Computed values

Task: estimate the HSE result for Cl replacing S (Cl_S) in orthorhombic germanium(II) sulfide [Pnma].
Answer: transition level above valence band (+1/-1) 1.41 eV and transition level below conduction band (+1/-1) 0.28 eV

Task: estimate the HSE result for Ga on Al's site next to Zn on Al's site in alpha-Al2O3 [R-3c] (remark: some electrons of Ga_Al–Zn_Al(-3) may be the host's own).
Answer: net spin moment (charge -3) 0 μB

Task: estimate the DD-RSH-CAM result for S on Sn's site in SnGeS3 [P21/c] (remark: further charges may be stable).
Answer: transition level above valence band (+2/0) 0.33 eV and transition level below conduction band (+2/0) 2.12 eV

Q: What does r²SCAN+rVV10 with HSE06 band edges give for Ga on Sn's site in SnS2 [R-3m] (site 6c at 0 0 0.44)?
A: The zero phonon line (electron capture at charge 0) is 1.57 eV, the relaxation energy (electron capture at charge 0) is 0.51 eV, the mean phonon energy (electron capture at charge 0) is 26 meV, the lower bound on the Huang Rhys factor (electron capture at charge 0) is 19.4, the classical barrier to nonradiative capture (electron capture at charge 0) is 0.55 eV and the emission peak if radiative (electron capture at charge 0) is 1.06 eV.

Task: estimate the r²SCAN+rVV10 result for the Nb₄Li₂O₁₁(010) surface [C2/m] (top layer Nb4Li2O11, then Nb4Li2O11, from the bulk band edges).
Answer: ionization energy 7.23 eV

Q: What does r²SCAN give for CrZrP [Pnma]?
A: The nearest neighbours (Cr–P) is 2.45 Å and the nearest neighbours (Zr–P) is 2.68 Å.

Q: What does r²SCAN+rVV10 give for the tin hexaselenohypodiphosphate(011) surface [P2₁/c] (top layer Se, then Sn)?
A: The surface energy is 0.23 J/m2.

Q: What does HSE give for N replacing O (N_O) in MoSc₆O₁₂ [R-3] (at (0.03, 0.18, 0.88), Wyckoff 18f) (remark: further charges may be stable)?
A: The transition level above valence band (+3/-1) is 1.91 eV and the transition level below conduction band (+3/-1) is 1.89 eV.